DFT results

Calculations on Ba3Np2O9Sc (Cm) with r²SCAN+U yield an E_form of -3.45 eV per atom.
Calculations on MnTa3 (P4/mmm) with r2SCAN yield an E_form of -0.02 eV per atom.
With r2SCAN, we obtain for UNbB4 (P6/mmm) an E_form of -0.78 eV per atom.
With r2SCAN, we obtain for AgCu2Sc2 (P4/mbm) an E_form of -0.24 eV per atom.
With r2SCAN, we obtain for HfTiZr (P63/mmc) an E_form of -0.01 eV per atom.
With r2SCAN, we obtain for La2Rh2Sb (Immm) an E_form of -0.98 eV per atom.
With r²SCAN+rVV10, we obtain for C12H10Cd2N16 (P-1) an E_form of 0.18 eV per atom.
Calculations on CoSb4SnTi10 (I422) with r2SCAN yield an E_form of -0.51 eV per atom.